Calculated properties

When anatase TiO₂ co-doped with 2 In on Ti and 2 Cl on O sites per 8 formula units (single-domain Cm phase, lowest-energy configuration sampled, clamped at its stress-free lattice, 0 K, parent anatase axes ordered a ≤ b) is calculated with DFT-PBEsol (remark: the same calculation in r2SCAN+rVV10 missed its lab check; the anatase cell is probably only metastable), the permittivity between fields of ±1 MV/cm (along a) is 19.5, the polarization induced by 1 MV/cm (along a) is 1.64 μC/cm² and the energy density stored at 1 MV/cm (along a) is 0.81 J/cm³.